DFT results

Within DFT-PBE, a neutral N vacancy (next to 3 Nb and 2 Ta) in TaNbN2 [P31m] (36-atom cell) is found to have an avg. 1NN radial relaxation around the defect (+ outward, − inward) of -0.012 Å and a maximum displacement of a host atom from its unrelaxed position of 0.077 Å. B4 Fe2 Mo1 [Immm] was studied in DFT-PBEsol, where its magnetic moment equals 0.20 μ_B/atom. Within DFT-PBEsol, a sheet of Nb4Se3S5 is found to have an average nearest-neighbor distance of 2.484 Å, a thickness excluding van der Waals radii of 3.450 Å, a cell parameter a of 6.691 Å, a cell length b of 11.56 Å, an average bond length from S to its 3 closest atoms of 2.452 Å and an average bond length from Se to its 3 closest atoms of 2.598 Å. Within DFT-PBEsol, a neutral oxygen monovacancy (next to 1 Ge) in Fe4 Ge1 Mg1 O8 [F-43m] (28-atom simulation cell) (remark: doubtful: the result may have an error that comes from the set-up or the analysis) is found to have an avg. 1NN radial relaxation around the defect (+ outward, − inward) of -0.178 Å. A (001) slab of O4 Ti1 Zr1 [P2/c] (5.2 Å thick layer) was studied in PET-MAD-S 1.6 (machine-learned potential), where its surface energy equals 1.21 J/m². Within PET-MAD-S 1.6 (machine-learned potential), a neutral antimony monovacancy (5-fold site) in Sb2 Th1 [Cmme] (+1.5% biaxial (110) strain, 24-atom supercell, Sb-rich conditions) is found to have a defect formation energy of 2.50 eV. Within HSE03, Br1 Cu1 H1 Li1 [R3m] is found to have a theoretical energy gap of 3.52 eV. NiCuO4 [Imma] was studied in DFT-PBEsol, where its cell parameter a equals 5.510 Å, its cell length b equals 5.714 Å, its unit-cell edge length c equals 8.088 Å, its ρ equals 4.857 g/cm3, its average nearest-neighbor distance equals 1.857 Å and its minimum distance between any two atoms equals 1.846 Å. Within SevenNet-0 (machine-learned potential), Ge1 O8 Si1 Sn2 [Immm] is found to have a formation energy per atom of -1.84 eV atom⁻¹. W4As4IBr3 [Pm] was studied in PET-OMAD-S (machine-learned potential) (remark: doubtful: it includes the strain energy of another functional's geometry), where its ΔE_mix vs. Pm WAsI and Pm WAsBr equals 5.128 meV/atom. Within HSEsol, a (100) slab of Cs2 Li1 S4 V1 [Fddd] (7.3 Å thick layer) is found to have an electron affinity (EA) of 3.64 eV. Within r²SCAN+rVV10, N substituting for O (3-fold site) in MgPbSn2O6 [R3] (1 in 18) is found to have a net spin magnetic moment per cell of 1 Bohr magnetons and a maximum site-projected spin moment of 0.302 Bohr magnetons. Within DFT (r2SCAN), substitutional antimony on the silicon site (site 5 of 6) in C1 Ge2 Si3 [P3m1] (5.56% Sb-doped) (remark: doubtful) is found to have a net spin magnetic moment per cell of 0.396 Bohr magnetons and a maximum site-projected spin moment of 0.080 Bohr magnetons. Within PET-OMat-S (machine-learned potential), a neutral H interstitial in rutile SnO2 [P42/mnm] (24-atom cell, Sn-rich) is found to have a defect formation energy of 0.24 eV. A 2D slab of Hf1 Se8 Sn1 Zr2 [C2/m] (1L) was studied in PET-MAD-S 1.6 (machine-learned potential) (remark: doubtful: it includes the strain energy of another functional's geometry), where its formation energy per atom equals -1.24 eV atom⁻¹. A (110) slab of tetragonal WSi2 (13.6 Å thick layer) was studied in DFT-PBEsol, where its surface energy equals 2.55 J/m².